Calculated properties

* β-Si3N4(0001) with 6.0 NH2 and 6.0 NH per nm², reaction N-H* + Al(OMe)3 → N-Al(OMe)2* + MeOH (first ligand exchange), 1.50 nm² cell: transition-state theory on RPBE//r2SCAN+rVV10 (remark: r2SCAN+rVV10 missed its lab check on barriers; a higher saddle may lie on the way; a lower path may exist) log_10 k(100 °C) for barrier crossing by the adsorbed reactant (k in s⁻¹) -17.4, log_10 k(200 °C) for barrier crossing by the adsorbed reactant (k in s⁻¹) -11.4, log_10 k(300 °C) for barrier crossing by the adsorbed reactant (k in s⁻¹) -7.5, log_10 k(400 °C) for barrier crossing by the adsorbed reactant (k in s⁻¹) -4.7
* Ge(100) (2×1) dimer surface, one OH and one H per dimer, OH on the same-side atom of successive dimers, reaction O-H* + TiCl4 → O-TiCl3* + HCl (first ligand exchange), 1.28 nm² cell: transition-state theory on HSE06-D3(BJ)//r2SCAN+rVV10 with a CCSD(T) cluster correction (remark: r2SCAN+rVV10 missed its lab check on barriers) base-10 logarithm of the rate constant (s⁻¹) at 100 °C, with the adsorbed state as the initial state 3.2, base-10 logarithm of the rate constant (s⁻¹) at 200 °C, with the adsorbed state as the initial state 5.2, base-10 logarithm of the rate constant (s⁻¹) at 300 °C, with the adsorbed state as the initial state 6.5, base-10 logarithm of the rate constant (s⁻¹) at 400 °C, with the adsorbed state as the initial state 7.4
* OH-terminated α-cristobalite SiO2(101), 4.9 single SiOH/nm², reaction O-Sb(OEt)2* + H2O → O-Sb(OH)(OEt)* + EtOH (co-reactant's ligand exchange; following O-H* + Sb(OEt)3 → O-Sb(OEt)2* + EtOH; the grafted Sb is bonded to one O of the surface), 1.63 nm² cell: transition-state theory on HSE06-D3(BJ)//r2SCAN+rVV10 (remark: r2SCAN+rVV10 missed its lab check on barriers; the products lie above the transition state) base-10 logarithm of the rate constant (s⁻¹) at 300 °C, with the adsorbed state as the initial state 4.4, base-10 logarithm of the rate constant (s⁻¹) at 400 °C, with the adsorbed state as the initial state 5.6
* H-terminated Si(110) (one H per surface Si atom), etch step (*Si)(*SiH)2SiF + HF(g) + H2O(g) → (*Si)(*SiH)SiF2 + *SiH2 + H2O(g) (HF breaking the Si-Si chain bond, with H2O as the proton's relay), 1.25 nm² cell: transition-state theory on HSE06-D3(BJ)//r2SCAN+rVV10 with a CCSD(T) cluster correction (remark: r2SCAN+rVV10 missed its lab check on barriers; a lower path may exist) log10 of the forward rate constant (s⁻¹) at 25 °C, starting from the adsorbed reactant -25.3, log10 of the forward rate constant (s⁻¹) at 250 °C, starting from the adsorbed reactant -9.7, log10 of the forward rate constant (s⁻¹) at 600 °C, starting from the adsorbed reactant -1.4
* hydroxylated bixbyite In2O3(111), with 3.4 bridging OH per nm², reaction O-H* + O-ZnEt* → (O)2Zn* + C2H6 (later ligand exchange; following O-H* + ZnEt2 → O-ZnEt* + C2H6; the grafted Zn is bonded to one O and one OH of the surface), 1.78 nm² cell: transition-state theory on ωB97M-V//r2SCAN+rVV10 (remark: r2SCAN+rVV10 missed its lab check on barriers; may be largely strain) log10 k (k in s⁻¹) at 100 °C -10.0, log10 k (k in s⁻¹) at 200 °C -5.3, log10 k (k in s⁻¹) at 300 °C -2.2, log10 k (k in s⁻¹) at 400 °C 0.0
* bare alpha-Al2O3(0001), ligand transfer O* + COF2 → O-COF* + F*, which hands F to a top Al atom (originally bonded to 3 O), 1.37 nm² cell: transition-state theory on rev-vdW-DF2//r2SCAN+rVV10 (remark: not checked against measurements; a barrierless path may exist; a higher saddle may lie on the way; the saddle covers only a later part of the step) base-10 logarithm of the forward rate constant in s⁻¹ at 150 °C, with the adsorbed state as the initial state 10.1, base-10 logarithm of the forward rate constant in s⁻¹ at 250 °C, with the adsorbed state as the initial state 10.5, base-10 logarithm of the forward rate constant in s⁻¹ at 350 °C, with the adsorbed state as the initial state 10.8